{"formula": "WIn2CeO8", "sg": "Cmmm", "xc": "r²SCAN with spin–orbit coupling", "r2SCAN gap with the coupling [eV]": 2.09}
{"formula": "AlZnIrTi", "sg": "F-43m", "xc": "r²SCAN", "calculated least direct gap [eV]": 1.07, "calculated band gap with spin-orbit coupling [eV]": 0.39}